NaCl-type indium monoselenide (ε_biax = +2.25% in the (001) plane) was studied in DFT (PBEsol), where its electronic DOS in a window of about ±0.2 eV centered on the Fermi energy equals 0.471 states/eV per atom and its mean magnitude of the group velocity on the Fermi surface equals 8.491 10⁵ m/s.
Within HSE06 hybrid DFT, SnAlS₂ (#166) is found to have an electronic DOS in a window of about ±0.2 eV centered on the Fermi energy of 0.147 states/eV per atom.
RuVMoC (#164) was studied in HSE06 hybrid DFT, where its electronic DOS in a window of about ±0.2 eV centered on the Fermi energy equals 0.487 states/eV per atom.
Zn₂TiSi (#123) (ε_biax = +2% in the (001) plane, all other strains zero) was studied in DFT (PBEsol), where its electronic DOS in a window of about ±0.2 eV centered on the Fermi energy equals 0.313 states/eV per atom, its mean magnitude of the group velocity on the Fermi surface equals 6.106 10⁵ m/s, its strain energy per atom equals 10.05 meV atom⁻¹ and its average in-plane normal stress (+ tensile, − compressive) equals 5.896 GPa.
Within DFT (PBEsol), ordered Al₀.₅In₀.₅Sc (#63) (same cell size and shape as MgSc₂In) is found to have an electronic DOS in a window of about ±0.2 eV centered on the Fermi energy of 0.630 states/eV per atom.
RuTi₅ (#65) was studied in r2SCAN+SOC, where its electronic DOS in a window of about ±0.2 eV centered on the Fermi energy equals 1.113 states/eV per atom.
Mo₃NbTi (#160) was studied in r2SCAN meta-GGA, where its electronic DOS in a window of about ±0.2 eV centered on the Fermi energy equals 0.655 states/eV per atom, its unscreened plasma energy averaged over polarisation directions equals 5.432 eV, its ab-plane unscreened plasma frequency equals 5.495 eV, its c-axis unscreened plasma energy equals 5.304 eV, its ρ0λ averaged over transport directions equals 9.130 10⁻¹⁶ Ω m² and its product of resistivity and electron mean free path in the ab plane equals 8.443 10⁻¹⁶ Ω m².
PtPdIn (C2/m) was studied in r2SCAN meta-GGA, where its electronic DOS in a window of about ±0.2 eV centered on the Fermi energy equals 0.304 states/eV per atom, its unscreened plasma energy averaged over polarisation directions equals 5.500 eV and its ρ0λ averaged over transport directions equals 13.61 10⁻¹⁶ Ω m².
GaHf₂O (#160) was studied in HSE06 hybrid DFT, where its electronic DOS in a window of about ±0.2 eV centered on the Fermi energy equals 0.406 states/eV per atom and its mean magnitude of the group velocity on the Fermi surface equals 4.086 10⁵ m/s.
moncheite (platinum ditelluride) (uniaxially strained by +1% along [112̄0]) was studied in DFT (PBEsol), where its electronic DOS in a window of about ±0.2 eV centered on the Fermi energy equals 0.414 states/eV per atom, its mean magnitude of the group velocity on the Fermi surface equals 5.795 10⁵ m/s, its strain energy per atom equals 0.849 meV atom⁻¹ and its stress along the uniaxial loading direction (positive for tension) equals 1.206 GPa.
Within MS2, Ru₃Sc₂Hf (#123) is found to have an electronic DOS in a window of about ±0.2 eV centered on the Fermi energy of 0.523 states/eV per atom.
Rh₂TaMg (#225) was studied in HSE06 hybrid DFT, where its electronic DOS in a window of about ±0.2 eV centered on the Fermi energy equals 0.557 states/eV per atom and its mean magnitude of the group velocity on the Fermi surface equals 4.137 10⁵ m/s.
RuPdCaSi₂ (#119) was studied in HSE06 hybrid DFT, where its electronic DOS in a window of about ±0.2 eV centered on the Fermi energy equals 0.242 states/eV per atom, its VRH shear modulus G equals 83.73 GPa, its Young's modulus (Voigt–Reuss–Hill average) equals 206.5 GPa, its C11 equals 247.8 GPa, its C12 equals 99.33 GPa and its C13 equals 70.38 GPa.
Within DFT-LDA, Ag₃AuLa₂ (#25) is found to have an electronic DOS in a window of about ±0.2 eV centered on the Fermi energy of 0.830 states/eV per atom.
Within optB88-vdW, Pd₃Pt₅ (#166) is found to have an electronic DOS in a window of about ±0.2 eV centered on the Fermi energy of 1.908 states/eV per atom.
L12 TiIr3 (Pm-3m) (+2% biaxial strain in the (001) plane) was studied in HSE06 hybrid DFT, where its electronic DOS in a window of about ±0.2 eV centered on the Fermi energy equals 0.511 states/eV per atom, its mean magnitude of the group velocity on the Fermi surface equals 5.550 10⁵ m/s, its strain energy per atom equals 18.56 meV atom⁻¹ and its average in-plane normal stress (+ tensile, − compressive) equals 10.37 GPa.